First-principles data

Within LAK on r²SCAN geometries, a Ga atom (with a share of the trapped electrons; neighbours O at 1.86, 1.89 and 1.95 Å; nearest metal Ga at 2.58 Å; 1.44 Å from the defect) at an O vacancy with one H 2.1 Å away (charge -1; as H on metal; the missing O was bonded to 2 Ga and 1 Zn; the metals nearest to the vacant site are Ga at 1.4 Å, Ga at 1.4 Å, Zn at 1.9 Å, Ga at 3.8 Å and In at 3.8 Å) in amorphous InGaZnO$_{4}$ with a low mass density of 5.24 g cm⁻³ (remark: such values missed their lab check; a learned potential made the glass; metals trap two of the electrons, and in HSE06 such forms are almost never as stable as charge +1) is found to have a quadrupole coupling C_Q of ⁷¹Ga of -17.3 MHz and a field-gradient asymmetry η of 0.59.